Computed values

## Mg2RuH6 (Fm-3m)
PBEsol results
shear modulus (Hill average): 56.62 GPa
Young's modulus (Hill average): 137.9 GPa
elastic constant C11: 156.6 GPa
elastic constant C12: 44.08 GPa
elastic constant C44: 56.85 GPa

## CdTlAsSe (R3m)
PET-OMat-S (machine-learned potential) results
shear modulus (Hill average): 16.30 GPa
Young's modulus (Hill average): 43.04 GPa
elastic constant C11: 67.49 GPa
elastic constant C12: 29.61 GPa
elastic constant C13: 23.55 GPa
elastic constant C33: 70.15 GPa

## Ni2VPO7 (Cm)
MACE-MPA-0 (machine-learned potential) results
shear modulus (Hill average): 58.58 GPa
Young's modulus (Hill average): 152.5 GPa
Poisson's ratio (Hill average): 0.302
longitudinal speed of sound in a polycrystal: 7.103 km/s
transverse speed of sound in a polycrystal: 3.784 km/s
elastic Debye temperature: 557.9 K

## AcRhH6 (R-3m)
PET-OMat-S+D3(BJ) (machine-learned potential) results
shear modulus (Hill average): 42.20 GPa
Young's modulus (Hill average): 102.4 GPa
elastic constant C11: 142.7 GPa
elastic constant C12: 33.57 GPa
elastic constant C13: 30.95 GPa
elastic constant C33: 79.65 GPa

## Hf2Nb2C3N (Pmmm)
PET-OMat-S (machine-learned potential) results
shear modulus (Hill average): 178.5 GPa
Young's modulus (Hill average): 435.9 GPa
Poisson's ratio (Hill average): 0.221
longitudinal speed of sound in a polycrystal: 6.929 km/s
transverse speed of sound in a polycrystal: 4.148 km/s
elastic Debye temperature: 599.2 K

## IrPd5As (P4/mmm)
SevenNet-0 (machine-learned potential) results
shear modulus (Hill average): 47.74 GPa
Young's modulus (Hill average): 132.2 GPa
elastic constant C11: 233.7 GPa
elastic constant C12: 177.6 GPa
elastic constant C13: 167.3 GPa
elastic constant C33: 221.4 GPa

## ScZrTaO6 (P4_2nm)
MACE-MPA-0+D3(BJ) (machine-learned potential) results
shear modulus (Hill average): 88.54 GPa
Young's modulus (Hill average): 231.5 GPa
elastic constant C11: 247.6 GPa
elastic constant C12: 182.3 GPa
elastic constant C13: 135.6 GPa
elastic constant C33: 419.2 GPa

## CrVO4-type InPO4
r²SCAN results
shear modulus (Hill average): 58.13 GPa
Young's modulus (Hill average): 146.4 GPa
Poisson's ratio (Hill average): 0.260
longitudinal speed of sound in a polycrystal: 6.125 km/s
transverse speed of sound in a polycrystal: 3.489 km/s

## Mg2ScWO6 (R3)
PET-OMAD-S (machine-learned potential) results
shear modulus (Hill average): 80.60 GPa
Young's modulus (Hill average): 207.9 GPa
elastic constant C11: 280.3 GPa
elastic constant C12: 126.3 GPa
elastic constant C13: 109.8 GPa
elastic constant C33: 240.6 GPa

## BaSr2CoSi2O8 (P-3m1)
MACE-MPA-0 (machine-learned potential) results
shear modulus (Hill average): 43.15 GPa
Young's modulus (Hill average): 112.9 GPa
elastic constant C11: 151.6 GPa
elastic constant C12: 79.87 GPa
elastic constant C13: 52.16 GPa
elastic constant C33: 214.7 GPa

## LiCuHgPbTe4 (I-4)
PET-MAD-S 1.6 (machine-learned potential) results
shear modulus (Hill average): 9.79 GPa
Young's modulus (Hill average): 26.75 GPa
highest zone-centre vibration of the computed cell: 340.3 cm⁻¹
energy of mixing from Cu2HgPbTe4 and Li2HgPbTe4 in the I-42m structure: -4.564 meV/atom
Poisson's ratio (Hill average): 0.366
longitudinal speed of sound in a polycrystal: 2.712 km/s

## Ta2PdSb3 (P-4m2)
PET-OMAD-S (machine-learned potential) results
shear modulus (Hill average): 61.42 GPa
Young's modulus (Hill average): 161.7 GPa
elastic constant C11: 187.2 GPa
elastic constant C12: 139.9 GPa
elastic constant C13: 106.5 GPa
elastic constant C33: 242.0 GPa

## La2Ag3In (Cm)
PET-OMat-S (machine-learned potential) results
shear modulus (Hill average): 15.33 GPa
Young's modulus (Hill average): 41.90 GPa
Poisson's ratio (Hill average): 0.367
longitudinal speed of sound in a polycrystal: 3.062 km/s
transverse speed of sound in a polycrystal: 1.405 km/s
elastic Debye temperature: 160.1 K

## CdAlSbSe (R3m)
SevenNet-l3i5 (machine-learned potential) results
shear modulus (Hill average): 15.70 GPa
Young's modulus (Hill average): 41.96 GPa
elastic constant C11: 65.76 GPa
elastic constant C12: 33.44 GPa
elastic constant C13: 28.10 GPa
elastic constant C33: 73.57 GPa

## ScIn2Al (P4/mmm)
PET-OMAD-S (machine-learned potential) results
shear modulus (Hill average): 35.37 GPa
Young's modulus (Hill average): 90.61 GPa
elastic constant C11: 114.8 GPa
elastic constant C12: 44.19 GPa
elastic constant C13: 47.53 GPa
elastic constant C33: 112.6 GPa

## ordered MgS0.6Se0.2Te0.2 (Imm2)
PBEsol results
shear modulus (Hill average): 15.33 GPa
Young's modulus (Hill average): 41.74 GPa
Poisson's ratio (Hill average): 0.361
longitudinal speed of sound in a polycrystal: 5.024 km/s
transverse speed of sound in a polycrystal: 2.340 km/s

## LiAg4F5 (I4/m)
SevenNet-0+D3(BJ) (machine-learned potential) results
remark: doubtful: the cell is unstable against strain in DFT
shear modulus (Hill average): 11.66 GPa
Young's modulus (Hill average): 32.23 GPa
elastic constant C11: 70.66 GPa
elastic constant C12: 46.58 GPa
elastic constant C13: 34.94 GPa
elastic constant C33: 49.06 GPa

## Zr3HfZn4 (P4/mmm)
MACE-MPA-0 (machine-learned potential) results
shear modulus (Hill average): 48.27 GPa
Young's modulus (Hill average): 125.7 GPa
elastic constant C11: 135.2 GPa
elastic constant C12: 91.24 GPa
elastic constant C13: 90.62 GPa
elastic constant C33: 135.6 GPa

## HfSn2PtS8 (C2/m)
PET-OMAD-S (machine-learned potential) results
shear modulus (Hill average): 24.42 GPa
Young's modulus (Hill average): 60.29 GPa
Poisson's ratio (Hill average): 0.234
longitudinal speed of sound in a polycrystal: 3.591 km/s
transverse speed of sound in a polycrystal: 2.115 km/s
elastic Debye temperature: 249.1 K

## RuAl2 (I4/mmm)
r²SCAN results
shear modulus (Hill average): 137.4 GPa
Young's modulus (Hill average): 330.5 GPa
elastic constant C11: 325.1 GPa
elastic constant C12: 117.4 GPa
elastic constant C13: 119.3 GPa
elastic constant C33: 302.7 GPa

## Hf2V3Rh (R-3m)
SevenNet-l3i5 (machine-learned potential) results
shear modulus (Hill average): 14.94 GPa
Young's modulus (Hill average): 43.52 GPa
elastic constant C11: 172.1 GPa
elastic constant C12: 154.7 GPa
elastic constant C13: 164.3 GPa
elastic constant C33: 262.2 GPa

## SrSnF6 (Fm-3m)
PBEsol results
shear modulus (Hill average): 18.78 GPa
Young's modulus (Hill average): 50.67 GPa
elastic constant C11: 140.2 GPa
elastic constant C12: 13.80 GPa
elastic constant C44: 5.66 GPa

## Cu2HgIn2S5 (Cm)
PBEsol results
shear modulus (Hill average): 23.82 GPa
Young's modulus (Hill average): 64.36 GPa
Poisson's ratio (Hill average): 0.351
longitudinal speed of sound in a polycrystal: 4.335 km/s
transverse speed of sound in a polycrystal: 2.079 km/s
elastic Debye temperature: 249.8 K

## CoIrGe2 (Pmc2_1)
SevenNet-l3i5 (machine-learned potential) results
shear modulus (Hill average): 47.45 GPa
Young's modulus (Hill average): 128.9 GPa
Poisson's ratio (Hill average): 0.359
longitudinal speed of sound in a polycrystal: 4.355 km/s
transverse speed of sound in a polycrystal: 2.043 km/s
elastic Debye temperature: 280.9 K